Calculated properties

crystal; space group; method; volume [Å³/atom]
AcN; Fm-3m; r2SCAN+rVV10; 21.0
CuGaSiSe4; I-4; DFT-HSE06; 23.6
Pt1 Sn1 Te1; Pbca; r2SCAN+rVV10; 23.5
RuSeS; P213; DFT-r2SCAN; 16.3
PbTcO3; P31c; DFT-r2SCAN; 13.6
Mg14 Sn1 Te16; Cm; r2SCAN+rVV10; 33.8
Ni3Cu3Ge2Si; P-62m; DFT-r2SCAN; 11.8
Au2 Er1 Tm1; Fm-3m; DFT-r2SCAN; 22.0
Gd2 O2 Se2 V1; R-3m; DFT-r2SCAN; 18.3
S1 Se1 Ta5; I4mm; r2SCAN+rVV10; 17.8
Fe1 N2 Si1; Cc; DFT-r2SCAN; 10.2
Y3Sb5O12; I-43m; DFT-r2SCAN; 15.7
Nd4TeSe5; I-4; r2SCAN+rVV10; 27.2
Bi2 Mg1 S4; C2/m; DFT-HSE06; 26.6
Ba2 Cd1 O6 Te1; I4/m; r2SCAN+rVV10; 14.5
Al1 Fe3 Si5; Cmm2; DFT-r2SCAN; 12.6
Bi4 O13 Si3; C2; DFT-HSE06; 14.6
Be2 F6 Mg1; P4_32_12; DFT-HSE06; 14.7
CrZr6Br12; R-3; DFT-r2SCAN; 29.2
Nb6Sb3Te11; R3m; r2SCAN+rVV10; 24.1
Cu3 Mg5 N6 Ta1; C2; DFT-r2SCAN; 15.7
Mo5 N9; P-6m2; DFT-r2SCAN; 9.5
Cr3 Mg1 N4; P2_1/m; DFT-r2SCAN; 9.0
Co3 Ge1 Nb2; P6_3/mmc; DFT-r2SCAN; 13.7